Relaxed structures from a DFT study of the aqueous cleavage of the Si-N bond of Si(SiH3)2(NH2)-NHSiH3 (a cluster model of silicon-rich nitride) by H3PO4; 3 further explicit waters

They can include metastable forms and fragments. Learned potentials proposed many of the starting structures.

The reactants' complex (21 H, 2 N, 7 O, 1 P and 4 Si atoms, singlet), relaxed in B3LYP-D4 in a continuum of water:
35
pbc="F F F"
N 2.58 -0.224 1.335
Si 1.114 -1.356 1.589
Si 1.366 -2.214 3.762
Si 1.323 -2.957 -0.126
N -0.29 -0.404 1.399
Si -1.259 0.474 2.532
O 2.264 0.87 -1.148
P 0.847 1.096 -1.595
O 0.287 2.337 -0.756
O 0.914 1.585 -3.114
O -0.112 -0.066 -1.466
O -2.358 2.515 -0.572
O -1.475 1.782 -4.274
O -2.611 0.364 -2.229
H 2.615 0.533 2.03
H 2.519 0.237 0.378
H 0.166 -3.014 4.113
H 1.554 -1.127 4.756
H 2.564 -3.093 3.771
H -0.03 -3.317 -0.617
H 2.151 -2.44 -1.244
H 1.975 -4.175 0.423
H -0.498 -0.236 0.4
H -0.953 1.928 2.546
H -0.981 -0.077 3.881
H -2.697 0.311 2.208
H 3.487 -0.708 1.383
H -0.713 2.417 -0.713
H 0.022 1.66 -3.57
H -2.706 3.314 -0.997
H -2.645 1.767 -1.149
H -2.026 1.23 -3.668
H -1.506 1.331 -5.132
H -1.704 0.071 -1.929
H -3.186 -0.416 -2.207

The products' complex (21 H, 2 N, 7 O, 1 P and 4 Si atoms, singlet), relaxed in B3LYP-D4 in a continuum of water:
35
pbc="F F F"
N 1.13 -0.141 1.564
Si -0.25 1.078 1.446
Si 0.711 3.172 1.012
Si -1.527 0.856 3.409
N 0.554 0.975 -2.549
Si 0.102 0.094 -3.983
O -1.071 0.624 0.087
P -2.22 -0.504 -0.201
O -1.595 -1.301 -1.423
O -3.449 0.192 -0.676
O -2.299 -1.355 1.039
O -0.111 -2.68 1.766
O 0.596 -2.643 -0.911
O 2.293 -0.452 -0.968
H 1.804 0.091 2.306
H 1.67 -0.205 0.663
H 1.625 3.531 2.125
H 1.463 3.125 -0.267
H -0.384 4.17 0.92
H -2.939 1.18 3.091
H -1.414 -0.513 3.966
H -1.016 1.832 4.407
H 0.855 1.938 -2.707
H 1 0.562 -5.068
H -1.308 0.305 -4.406
H 0.312 -1.357 -3.771
H -1.012 -2.298 1.575
H 1.304 -1.96 -0.953
H 0.778 -1.108 1.763
H -0.205 -3.269 2.529
H 0.481 -2.83 0.046
H -0.128 0.974 -1.785
H -0.752 -1.826 -1.223
H 3.227 -0.378 -1.211
H 1.776 0.119 -1.613

An intermediate (21 H, 2 N, 7 O, 1 P and 4 Si atoms, singlet), relaxed in B3LYP-D4 in a continuum of water:
35
pbc="F F F"
N 0.501 -1.611 2.893
Si 0.655 -0.439 1.142
Si 2.799 0.274 1.819
Si -1.191 0.832 1.87
N 0.451 -1.922 0.218
Si 1.201 -2.195 -1.335
O 2.591 1.956 -1.408
P 1.139 1.686 -1.292
O 0.402 2.948 -0.682
O 0.502 1.427 -2.72
O 0.747 0.454 -0.453
O -2.152 3.001 -1.263
O -1.987 0.541 -2.487
O -2.271 -1.564 -0.791
H 0.557 -1.045 3.745
H 1.245 -2.314 2.965
H 2.867 1.761 1.835
H 3.841 -0.217 0.877
H 3.163 -0.207 3.181
H -1.84 0.263 3.084
H -0.739 2.208 2.217
H -2.227 0.951 0.814
H 0.356 -2.782 0.759
H 2.574 -1.642 -1.425
H 0.404 -1.659 -2.461
H 1.282 -3.671 -1.494
H -0.387 -2.122 2.947
H -0.595 2.988 -0.85
H -0.428 1.046 -2.691
H -2.245 2.114 -1.685
H -2.727 2.973 -0.483
H -2.101 -0.252 -1.897
H -2.485 0.352 -3.297
H -1.379 -1.747 -0.41
H -2.524 -2.385 -1.241

An intermediate (21 H, 2 N, 7 O, 1 P and 4 Si atoms, singlet), relaxed in B3LYP-D4 in a continuum of water:
35
pbc="F F F"
N 2.196 -0.623 0.944
Si 0.722 0.625 0.367
Si 2.299 2.256 -0.266
Si -0.14 0.746 2.558
N -0.878 1.728 -0.37
Si -0.908 1.918 -2.158
O 0.272 -0.502 -0.793
P -0.232 -2.023 -0.795
O -0.349 -2.472 0.638
O 0.654 -2.814 -1.709
O -1.667 -1.919 -1.484
O -2.573 -1.915 2.033
O 3.222 -1.836 -1.547
O -3.081 -0.199 0.006
H 2.856 -0.225 1.62
H 2.739 -0.958 0.125
H 1.648 3.542 -0.629
H 3.211 2.49 0.885
H 3.118 1.786 -1.414
H 0.548 1.887 3.225
H -1.598 1.016 2.579
H 0.155 -0.483 3.338
H -1.729 1.203 -0.093
H 0.483 1.864 -2.652
H -1.502 3.237 -2.473
H -1.721 0.826 -2.721
H -2.281 -1.29 -1.007
H 3.313 -1.149 -2.225
H 1.801 -1.466 1.377
H -1.746 -2.185 1.547
H -3.145 -2.697 2.016
H -0.937 2.636 0.106
H 2.316 -2.209 -1.684
H -4.019 -0.034 -0.172
H -3.047 -0.76 0.826

A reactant or product on its own (10 H, 1 N, 4 O, 1 P and 3 Si atoms, singlet), relaxed in B3LYP-D4 in a continuum of water:
19
pbc="F F F"
N 0.906 1.02 -1.318
Si 0.312 -0.385 -0.248
Si -1.912 -0.815 -0.887
Si 1.865 -2.138 -0.372
O 0.404 0.308 1.254
P -0.3 1.682 1.784
O -0.339 2.629 0.623
O -1.826 1.22 2.024
O 0.361 2.052 3.064
H 1.928 1.15 -1.3
H 0.483 1.883 -0.905
H -2.653 0.456 -1.063
H -2.531 -1.637 0.181
H -1.897 -1.574 -2.162
H 1.862 -2.68 -1.753
H 3.21 -1.618 -0.022
H 1.446 -3.185 0.591
H 0.63 0.961 -2.308
H -1.95 0.671 2.816

A reactant or product on its own (10 H, 1 N, 4 O, 1 P and 3 Si atoms, singlet), relaxed in B3LYP-D4 in a continuum of water:
19
pbc="F F F"
N 1.487 0.071 1.021
Si 0.265 -0.564 -0.054
Si 1.137 -2 -1.687
Si -1.571 -1.338 1.191
O -0.262 0.797 -0.946
P -0.4 2.315 -0.55
O 0.838 2.629 0.362
O -1.61 2.386 0.482
O -0.547 3.203 -1.714
H 2.468 -0.076 0.772
H 1.373 -0.093 2.023
H 2.311 -1.356 -2.332
H 0.101 -2.28 -2.714
H 1.559 -3.275 -1.052
H -1.299 -2.719 1.668
H -1.804 -0.453 2.361
H -2.778 -1.347 0.327
H -2.495 2.324 0.081
H 1.226 1.778 0.763
